Computed values

[WC] hexagonal In1 La1 Pt1 in P-62m: D(E) averaged from about 0.4 eV below to about 0.4 eV above EF = 0.662 states/eV per atom
[PBE] orthorhombic Co1 Ni1 Pt2 in Pmmm: D(E) averaged from about 0.4 eV below to about 0.4 eV above EF = 1.226 states/eV per atom, spin polarization near the Fermi level = -46.45 %, maximum atom-resolved spin moment = 1.911 μB
[PBE] MoTaTe4 in P-6m2, neutral Te vacancy (next to 3 Mo), 24-atom cell: D(E) averaged from about 0.4 eV below to about 0.4 eV above EF = 0.575 states/eV per atom
[TPSS] Co4Pt3Pd in Cmmm, Ni substituting for Pt (next to 8 Co, 2 Pd and 2 Pt), 16.7% Ni: D(E) averaged from about 0.4 eV below to about 0.4 eV above EF = 1.066 states/eV per atom, spin polarization near the Fermi level = -63.87 %, net magnetic moment of the simulation cell (spin only) = 18.07 μB, maximum atom-resolved spin moment = 1.855 μB
[r2SCAN] hexagonal As1 Cr1 Ni1 in P-62m, Ga on the As site (GaAs) (next to 3 Cr and 6 Ni), 1 in 9: D(E) averaged from about 0.4 eV below to about 0.4 eV above EF = 0.421 states/eV per atom, spin polarization near the Fermi level = 11.65 %, net magnetic moment of the simulation cell (spin only) = 30.28 μB, maximum atom-resolved spin moment = 3.289 μB
[PBEsol] rhombohedral Al2 Ga2 P1 Sb3 in R3m, neutral P monovacancy (VP), 32-atom cell: D(E) averaged from about 0.4 eV below to about 0.4 eV above EF = 0.154 states/eV per atom
[PBE] orthorhombic Ir1 Ni1 Si2 in Pmm2, Sn on the Si site (SnSi) (site 4 of 6), 16.7% Sn: D(E) averaged from about 0.4 eV below to about 0.4 eV above EF = 0.350 states/eV per atom
[PBEsol] orthorhombic Ir1 O5 W1 in Amm2: D(E) averaged from about 0.4 eV below to about 0.4 eV above EF = 0.284 states/eV per atom
[LDA] triclinic Si1 Sn1 in P1, neutral Sn monovacancy (VSn) (site 4 of 4), 32-atom cell: D(E) averaged from about 0.4 eV below to about 0.4 eV above EF = 0.202 states/eV per atom
[PBE] A15 Mo3Al, Mn on the Al site (MnAl), 12.5% Mn: D(E) averaged from about 0.4 eV below to about 0.4 eV above EF = 0.528 states/eV per atom, spin polarization near the Fermi level = 7.69 %, net magnetic moment of the simulation cell (spin only) = 3.301 μB, maximum atom-resolved spin moment = 2.800 μB
[LDA] MgCdZr2Ni4In2 in Amm2: D(E) averaged from about 0.4 eV below to about 0.4 eV above EF = 0.598 states/eV per atom
[PBEsol] monoclinic Ge1 Pt8 Si3 in Pm: D(E) averaged from about 0.4 eV below to about 0.4 eV above EF = 0.185 states/eV per atom